Calculations on AuInCr4S8 (space group F-43m) with DFT-r2SCAN yield a theoretical width of the largest electronic gap close to EF of 0.376 eV and a theoretical HOMO-LUMO energy gap ΔEHL of 0.376 eV.

Calculations on SrAgGe3 (space group I4mm) with PET-OMat-S (machine-learned potential) yield a c44 of 25.13 GPa, a νH of 0.366, a polycrystalline P-wave velocity of 3.664 km/s, a S-wave velocity of the polycrystalline material of 1.684 km/s and an elastic-constant Debye temperature TD of 199.4 K.

Calculations on Sr2Pt3AuSi4 (space group P-4m2) with r2SCAN+SOC yield a density of electronic states g(E) within roughly 0.4 eV on either side of the Fermi level of 0.399 states/eV per atom.

With HISS, we obtain for a (10-11) slab of Ti2PdCu2Zn2 (space group R-3m) (3.6 Å thick film) a density of electronic states g(E) within roughly 0.2 eV on either side of the Fermi level of 0.370 states/eV per atom, a spin polarization ratio near the Fermi energy of -6.69 % and a largest local magnetic moment (spin contribution) of 1.181 μB.